Crystal	Space group	Case	Method	Remark	Result
As2Te2ClI	P3m1	-	GW (G0W0 from PBEsol)	-	calculated VBM–CBM gap 1.02 eV
Cu2Cd3P10	R3m, rhombohedral	-0.5% uniaxial strain along [1-100]	DFT (PBE)	doubtful	CBM effective mass 0.23 mₑ